First-principles data

Task: estimate the optB88-vdW//rev-vdW-DF2 result for the reaction cyclo[C(CH2O)CHCHCHCH]* + O* → cyclo[C(CHO)CHCHCHCH]* + OH* on Ir(100) (remark: the same calculation in rev-vdW-DF2 missed its lab check).
Answer: energy barrier measured from the isolated adsorbed reactants 1.28 eV